{"compound": "lone Zr atom on a substrate-free pristine 1T-PtSe2 single layer", "method": "HSE06+rVV10 on r2SCAN+rVV10 geometries", "remark": "the same calculation in r2SCAN+rVV10 missed its lab check; at its deepest site the atom has taken the place of one Pt, which it pushed off", "E_sheet + E_free atom − E_sheet+atom at the most stable site [eV]": 7.49}
{"compound": "Mo (molybdenum)", "space_group": "Im-3m", "system": "F–F complex, with each F sitting off-centre in its own Mo vacancy,, 108 sites, pair separation 2.52 Å, site-to-site distance 4.46 Å, 3 host atoms adjacent to both, each F 5-fold coordinated by Mo", "method": "r2SCAN", "remark": "this method missed its lab check on indium's pairs in Cu and Ag; may include binding to the vacancy beside F; the interaction reaches far, so further shells and periodic images may matter", "binding energy (positive for attraction) [eV]": 0.480}
{"compound": "one Cd atom on free-standing monolayer 1T-SnS2 with one S vacancy in the upper face", "method": "RPBE on r2SCAN+rVV10 geometries", "remark": "the same calculation in r2SCAN+rVV10 missed its lab check; a lower state that displaces an atom of the sheet isn't counted", "E_sheet + E_free atom − E_sheet+atom at the most stable site [eV]": 0.04, "energy relative to an adatom on the pristine sheet at its deepest site [eV]": -0.65}
{"compound": "Cu (copper)", "space_group": "Fm-3m", "system": "Al-W complex formed by replacing two Cu atoms with one Al and one W, 108 atoms in the defect-free supercell", "method": "PBEsol on rescaled r2SCAN geometries", "remark": "the same calculation in r2SCAN missed its lab check on indium's pairs in Cu and Ag", "binding energy of the lowest-energy configuration found (positive = attractive) [eV]": 0.041}
{"compound": "one Hf atom on a free-standing 1H-WSe2 sheet missing one complete WSe_6 trigonal prism", "method": "HSE06+rVV10 on r2SCAN+rVV10 geometries", "remark": "the same calculation in r2SCAN+rVV10 missed its lab check; includes a lasting relaxation of the sheet; the empty opening is metastable", "E_sheet + E_free atom − E_sheet+atom at the most stable site [eV]": 8.80, "energy relative to an adatom on the pristine sheet at its deepest site [eV]": -7.15}
{"compound": "one oxygen atom on free-standing monolayer hexagonal BN with a four-atom pore made by removing one B and its three neighbours", "method": "rev-vdW-DF2 on r2SCAN+rVV10 geometries", "remark": "barely checked against measurements", "atomic binding energy at the strongest binding site (free-atom reference, exothermic positive) [eV]": 9.27, "relative energy at the most stable site, ½ O2 reference [eV]": -6.21, "deepest-site energy referenced to an adatom on the defect-free sheet [eV]": -7.34}
{"compound": "one Si atom on freestanding h-BN monolayer with a V_B defect having its 3 rim sites occupied by substitutional O", "method": "HSE06-D3(BJ) on r2SCAN+rVV10 geometries", "remark": "barely checked against measurements", "atomic binding energy at the strongest binding site (free-atom reference, exothermic positive) [eV]": 0.76, "deepest-site energy referenced to an adatom on the defect-free sheet [eV]": 0.02}
{"compound": "Al (aluminum)", "space_group": "Fm-3m", "system": "pair formed by an off-center S_Al substitutional defect and an interstitial N atom, separated by 3.49 Å, 1 host atom adjacent to both, 4 Al around N, 3 Al around S, 108-site supercell", "method": "RPBE on rescaled r2SCAN geometries", "remark": "not checked against measurements; may include binding to the vacancy beside S", "binding energy (positive for attraction) [eV]": 0.139}
{"compound": "one Ti atom on free-standing monolayer 1H-MoTe2 with O in place of one Te of the upper face", "method": "RPBE on r2SCAN+rVV10 geometries", "remark": "the same calculation in r2SCAN+rVV10 missed its lab check; at its deepest site the atom has taken the place of one Mo, which it pushed off", "E_sheet + E_free atom − E_sheet+atom at the most stable site [eV]": 4.71, "energy relative to an adatom on the pristine sheet at its deepest site [eV]": -3.27}
{"compound": "CuAl2 (copper dialuminide)", "space_group": "I4/mcm", "system": "substitutional-interstitial Si-O pair (Si on the Cu site), θ-type cell of 96 sites, r = 5.62 Å, zero common host neighbours, 4 Al around O", "method": "RPBE on rescaled r2SCAN geometries", "remark": "not checked against measurements; the lone Si has another site of nearly the same energy", "binding energy (positive for attraction) [eV]": -0.041}
{"compound": "Ru (ruthenium metal)", "space_group": "P63/mmc", "system": "substitutional Si-Si pair on Ru sites, separated by 3.82 Å, their lattice sites by 3.79 Å, 4 host atoms adjacent to both, 96-site supercell", "method": "RPBE on rescaled r2SCAN geometries", "remark": "the same calculation in r2SCAN missed its lab check on indium's pairs in Cu and Ag; the interaction reaches far, so further shells and periodic images may matter", "binding energy (positive for attraction) [eV]": 0.003}
{"compound": "one Br atom on suspended monolayer h-BN containing a six-atom single-ring pore edged by 6 atoms, each terminated with one H", "method": "rev-vdW-DF2 on r2SCAN+rVV10 geometries", "remark": "barely checked against measurements", "atomic binding energy at the strongest binding site (free-atom reference, exothermic positive) [eV]": 0.69, "relative energy at the most stable site, ½ Br2 reference [eV]": 0.55, "deepest-site energy referenced to an adatom on the defect-free sheet [eV]": -0.10}
{"compound": "one Cd atom on free-standing monolayer 1H-MoTe2 with two Te vacancies, one in each face and as close as they can be", "method": "RPBE on r2SCAN+rVV10 geometries", "remark": "the same calculation in r2SCAN+rVV10 missed its lab check; at its deepest site the atom has taken the place of one Mo, which it pushed off", "E_sheet + E_free atom − E_sheet+atom at the most stable site [eV]": -0.61, "energy relative to an adatom on the pristine sheet at its deepest site [eV]": 0.47}
{"compound": "single S atom interacting with a perfect free-standing graphene monolayer", "method": "rev-vdW-DF2 on r2SCAN+rVV10 geometries", "remark": "barely checked against measurements", "atomic binding energy at the strongest binding site (free-atom reference, exothermic positive) [eV]": 0.84}
{"compound": "one H atom on free-standing monolayer 1H-MoS2 with O in place of one S of the upper face", "method": "rev-vdW-DF2 on r2SCAN+rVV10 geometries", "remark": "barely checked against measurements", "atomic binding energy at the strongest binding site (free-atom reference, exothermic positive) [eV]": 1.29, "relative energy at the most stable site, ½ H2 reference [eV]": 1.14, "deepest-site energy referenced to an adatom on the defect-free sheet [eV]": -0.50}
{"compound": "Co", "space_group": "Fm-3m", "system": "F-O pair (F off-centre on a vacant Co site and interstitial O), 108-site supercell, 3.79 Å apart, sharing 1 host neighbour, F beside 4 Co, O beside 6 Co", "method": "r2SCAN", "remark": "not checked against measurements; r2SCAN overstates cobalt's moment; may include binding to the vacancy beside F; the interaction reaches far, so further shells and periodic images may matter", "binding energy (positive for attraction) [eV]": -0.144}